DFT results

When substitutional F at the O site in amorphous Ga2O3 is calculated with HISS (remark: a learned potential made the glass; not checked against measurements; a lower hop is often missed; one hop doesn't show how mobile it is), the std. dev. over sites of the minimum single-hop F migration energy, charge state +1 is 0.67 eV. When a Zn atom (with a share of the trapped electrons; neighbours O at 1.92 and 2.07 Å; nearest metal Zn at 2.42 Å; 2.49 Å from the defect) at interstitial H (charge -1; as a hydroxyl; nearest metals Zn at 2.5 Å, Zn at 2.5 Å, Zn at 2.6 Å, Zn at 2.6 Å and Zn at 2.9 Å) in amorphous ternary oxide containing gallium and zinc in a mole ratio of 1 to 5 is calculated with LAK on r2SCAN geometries (remark: such values missed their lab check; a learned potential made the glass; it may ionize in a larger cell; metals trap two of the electrons, and in HSE06 such forms are almost never as stable as charge +1; includes a lasting rearrangement of the glass), the nuclear quadrupole coupling constant C_Q of ⁶⁷Zn is 37.4 MHz and the EFG asymmetry parameter η is 0.61. When atomic S on the Al/Ru-terminated RuAl(110) surface (1.3 S atoms/nm², most stable site) is calculated with rev-vdW-DF2, the lowest of the three S normal-mode frequencies in a rigid host is 128 cm⁻¹, the S vibrational frequency (second highest of three modes, frozen lattice) is 252 cm⁻¹ and the highest of the three vibrational frequencies of S (host atoms fixed) is 323 cm⁻¹. When a Zn atom (bonded to 4 O; to 5 O without the defect; 2.95 Å from the defect) at interstitial H (charge -1; as H on metal; nearest metals Zn at 1.7 Å, In at 1.9 Å, In at 2.8 Å, Zn at 2.8 Å and Zn at 2.9 Å) in amorphous ternary oxide containing indium and zinc in a mole ratio of 1 to 5 is calculated with DFT-r2SCAN (remark: such values missed their lab check; a learned potential made the glass; usually not the lowest form at this charge), the nuclear quadrupole coupling constant C_Q of ⁶⁷Zn is 18.4 MHz and the EFG asymmetry parameter η is 0.44. When the band of the Si-As stretch of AsH2 bonded to Si (mixed with the motion of the slab's own bonds; one mode per cell) at the reacting site after the step AsH3(g) → AsH2* + H* (at the two atoms of one dimer (bare Si and bare Sn)) on clean Si(001)-(2×1) surface (2.4 nm² per periodic cell) is calculated with rev-vdW-DF2 (remark: not checked against measurements; the product may have lower forms; less sure, as it couples to atoms that were held), the out-of-plane IR intensity per cell is 1.2 km/mol. We ran PBEsol on HSE06 geometries on the Ca_Al-B_Al complex in AlN (charge 0, spin 1/2, about Cs symmetry, nucleus: Al with 4 N at 1.82 to 1.91 Å, 1.91 Å from the atom with the most spin, mean of 2 alike) and found that its ²⁷Al CQ is 4.88 MHz and its spin density integrated over the atom's Voronoi cell is 0.001 electrons. We ran DFT-r2SCAN on an O atom (bonded to 3 Ga; 2.21 Å from the defect) at an O vacancy with one H 3.7 Å away (charge -1; as H on metal; the missing O was bonded to 1 In, 1 Ga and 2 Zn; the metals nearest to the vacant site are Ga at 1.2 Å, Ga at 1.7 Å, Ga at 2.8 Å, Zn at 3.0 Å and In at 3.3 Å) in amorphous InGaZnO4 (cooled at 3 K/ps) (remark: such values missed their lab check; a learned potential made the glass; it may ionize in a larger cell; metals trap two of the electrons, and in HSE06 such forms are almost never as stable as charge +1) and found that its ¹⁷O C_Q is 5.78 MHz and its EFG asymmetry parameter η is 0.26. When an O atom (bonded to 3 Al at 1.87 to 1.93 Å and 1 Ti at 2.20 Å; bonded to the added Al; 2.1 Å into the amorphous Al2O3 from the electrode's outer plane) at Al on N's site (2.1 Å into the amorphous Al2O3 from the electrode's outer plane) in a stack of TiN(001)–amorphous Al2O3–TiN(001) junction with O added at an areal density of 5.2 nm⁻² is calculated with r2SCAN ΔSCF (remark: atoms' shifts narrowly missed their lab check; one small model of the interface; the stack has a lower, rebuilt form; includes a wider rearrangement of the stack; atoms move off their sites; the oxide's binding energies are probably too high), the Fermi-level-referenced O 1s binding energy (calibrated with one measured line) is 531.97 eV.